First-principles data

| crystal | system | method | remark | result |
|---|---|---|---|---|
| In-Zn-O in the amorphous phase (In:Zn at. ratio 5:1) | O atom (neighbours In at 2.06 Å (which has 5 O), In at 2.10 Å (5 O), In at 2.18 Å (5 O)), no defects, quench #2 | HSE06 ΔSCF on r2SCAN geometries | not checked against measurements; a learned potential made the glass | O 1s core-level binding energy shift relative to the O average in the defect-free film -0.22 eV |
| pristine TiN(100) against an amorphous SiO2 surface carrying 4.1 OH groups per nm² | initial uptake of tricarbonyl(trimethylenemethane)ruthenium after the inhibitor acetylacetone (enol) (100 Pa; a full layer wherever it stays), at 10 Pa precursor | transition-state theory on r2SCAN+rVV10 (no better than guessing on published processes) | this method missed its lab check on sticking probabilities; first steps on ideal surfaces, not a film's selectivity; one patch of a glass that a learned potential made; the limits are for a further step that takes 1 s or no time; the reference surface relaxed to a lower form; the slab has a lower form; this approach missed its lab check on selectivity; uptake on TiN(100) may be too low | lower-bound log₁₀ uptake-rate ratio, TiN(100)/SiO2, at 250 °C -25.7; lower-bound log₁₀ uptake-rate ratio, TiN(100)/SiO2, at 350 °C -21.7; log10(r_TiN(100)/r_SiO2) upper bound (250 °C) -24.2; log10(r_TiN(100)/r_SiO2) upper bound (350 °C) -18.4 |